[r2SCAN+rVV10] substrate-free Hf₀.₅Zr₀.₅O₂ film 8 cation layers thick, cut parallel to the (001) plane of the monoclinic P21/c crystal, Hf and Zr alternating plane by plane, 2 surface O swapped for 2 F apiece on each side of a cell of area 27 Å² (remark: not checked against measurements): layer-averaged bond length for cation layer 7 (layer 1 at the face with the higher vacuum level) = 2.137 Å, layer-averaged bond length for cation layer 8 (layer 1 at the face with the higher vacuum level) = 2.084 Å